{"compound": "cubic In2Y6CO", "space_group": "Fm-3m", "system": "neutral Y vacancy (V_Y), 30-atom supercell, referenced to the pure elements", "method": "SevenNet-0 (machine-learned potential)", "defect formation enthalpy ΔH_f [eV]": 1.62}
{"compound": "Ca2RhIn8", "space_group": "P4/mmm", "system": "neutral In vacancy (site 3 of 3), 33-atom cell, from the pure elements", "method": "N12", "remark": "doubtful: it includes the strain energy of another functional's geometry", "defect formation enthalpy ΔH_f [eV]": 1.52}
{"compound": "Ti2NbRh3", "space_group": "P4/mmm", "system": "neutral Rh vacancy (14-fold site), 24-atom cell, from the pure elements", "method": "hybrid DFT (HSE06)", "remark": "doubtful: it includes the strain energy of another functional's geometry", "defect formation enthalpy ΔH_f [eV]": 2.28}
{"compound": "willemite-II trisilicon tetranitride", "space_group": "I-43d", "system": "neutral N vacancy (V_N), 28-atom simulation cell, N-rich chemical potentials", "method": "DFT (r2SCAN)", "remark": "doubtful", "defect formation enthalpy ΔH_f [eV]": 5.98}
{"compound": "orthorhombic In3Ga2Al3As8 (indium gallium aluminum arsenide)", "space_group": "P222", "system": "neutral As-on-Al antisite defect (As_Al) (site 2 of 2), 32-atom supercell, referenced to the pure elements", "method": "r2SCAN+D3(BJ)-ATM", "defect formation enthalpy ΔH_f [eV]": 2.70}
{"compound": "cubic Cs2InCrBr6 (cesium indium chromium bromide)", "space_group": "Fm-3m", "system": "neutral O interstitial defect (O_i), 30-atom supercell, referenced to the pure elements", "method": "r2SCAN+rVV10", "remark": "not the ground state; doubtful: it includes the strain energy of another functional's geometry", "defect formation enthalpy ΔH_f [eV]": -0.82}
{"compound": "hexagonal NbRuGe (niobium ruthenium germanide)", "space_group": "P-6m2", "system": "neutral Ru vacancy (V_Ru), 36-atom supercell, referenced to the pure elements", "method": "vdW-DF3-opt2", "remark": "doubtful: it includes the strain energy of another functional's geometry", "defect formation enthalpy ΔH_f [eV]": 2.32}
{"compound": "tetragonal Y-Pt-Ga compound Y2PtGa8", "space_group": "P4/mmm", "system": "neutral Ga vacancy (V_Ga) (site 2 of 3), 33-atom supercell, referenced to the pure elements", "method": "hybrid DFT (HSE06)", "remark": "doubtful: it includes the strain energy of another functional's geometry", "defect formation enthalpy ΔH_f [eV]": 1.05}